First-principles data

Within DD-RSH-CAM, Y<sub>Mg</sub> in rutile MgF<sub>2</sub> (#136) (remark: a lower state may be missing; this method missed its lab check on levels) is found to have a zero phonon line (hole capture at charge 0) of 12.15 eV, a relaxation energy (hole capture at charge 0) of 1.65 eV, a mean phonon energy (hole capture at charge 0) of 59 meV, a lower bound on the Huang Rhys factor (hole capture at charge 0) of 27.8, a classical barrier to nonradiative capture (hole capture at charge 0) of 16.67 eV and an emission peak if radiative (hole capture at charge 0) of 10.50 eV. Within ωB97M-V/SMD//B3LYP-D4, In–P bond cleavage in In(OH)<sub>2</sub>(H<sub>2</sub>O)-PH<sub>2</sub> (a cluster model of InP) by OH⁻ in aqueous solution (with 3 extra water molecules treated explicitly, 1 mol L⁻¹ etchant, via hydrolysis) (remark: this method missed its lab check; the metal has fewer neighbors than in many solids, so may react far more easily than its film; the metal may hold too few waters; ωB97M-V's barriers on metals are below measured ones) is found to have a gas-phase electronic part of the Gibbs energy barrier at 25 °C of 135.9 kJ/mol, a continuum solvation part of the Gibbs energy barrier at 25 °C of -11.2 kJ/mol, a zero-point part of the Gibbs energy barrier at 25 °C of -7.1 kJ/mol, a thermal enthalpy part of the Gibbs energy barrier at 25 °C of 1.0 kJ/mol and an entropic (-TΔS) part of the Gibbs energy barrier at 25 °C of -2.8 kJ/mol. Within optB88-vdW//rev-vdW-DF2, the elementary step HI(ads) + Cl(ads) → HCl(ads) + I(ads) on Mo(110) (remark: the same calculation in rev-vdW-DF2 missed its lab check) is found to have an activation barrier from the separately adsorbed reactants of 0.22 eV. Within r²SCAN, Ni<sub>Zn</sub> in ZnSe (total spin moment of 2 μB in the 0 charge state and 1 μB in the -1 charge state) (remark: such values missed their lab check) is found to have a relaxation energy (charge 0, from the geometry of charge -1) of 0.20 eV, a Huang Rhys factor (charge 0, from the geometry of charge -1) of 12, an effective phonon energy (charge 0, along the 0/-1 configuration coordinate) of 14 meV, a relaxation energy (charge -1, from the geometry of charge 0) of 0.19 eV, a Huang Rhys factor (charge -1, from the geometry of charge 0) of 11 and an effective phonon energy (charge -1, along the 0/-1 configuration coordinate) of 14 meV. Within r²SCAN, an O atom (bonded to 2 In and 2 Zn; 3.53 Å from the defect) at an O vacancy holding one H (charge +1; as H on metal; the missing O was bonded to 1 In, 1 Ga and 1 Zn; nearest metals Ga at 1.8 Å, Zn at 1.9 Å, In at 2.2 Å, Zn at 3.2 Å and Ga at 3.2 Å) in a-InGaZnO<sub>4</sub> model prepared by cooling at 270 K/ps (remark: not checked against measurements; a learned potential made the glass; without the cell's charged background, about 0.2 eV higher per unit of positive charge; with the core hole its sign may differ) is found to have an initial-state O 1s binding-energy shift (relative to its element's mean in the defect-free film) of -0.04 eV and an initial-state O 1s binding-energy shift (relative to the same atom without the defect) of 0.04 eV. Within r2SCAN-D4//ωB97X-D3(BJ), the gas-phase dissociative electron attachment e⁻ + Sn(OH)(dmamp) → Sn(OH) + dmamp⁻ (dmamp: 1-dimethylamino-2-methyl-2-propoxo) (remark: not checked against measurements) is found to have a thermochemical threshold energy at 0 K of 2.20 eV. Within optB88-vdW//rev-vdW-DF2, Al(CH<sub>3</sub>)Br dissociation into AlBr and CH<sub>3</sub> on the Al-terminated (110) surface of γ-TiAl (remark: this method puts whole depositions too far uphill) is found to have a reaction energy (each species adsorbed separately) of 0.36 eV. B-substituted Al<sub>0.75</sub>Sc<sub>0.25</sub>N in the rocksalt structure (B cation-site fraction 4.17%) (stress-free, Al<sub>34</sub>Sc<sub>12</sub>B<sub>2</sub>N<sub>48</sub> SQS supercell, one configuration) was studied in r2SCAN+rVV10, where its mean Bader charge of Al equals 2.53 e, its mean Bader charge of Sc equals 1.89 e, its mean Bader charge of B equals 2.24 e and its mean Bader charge of N equals -2.36 e.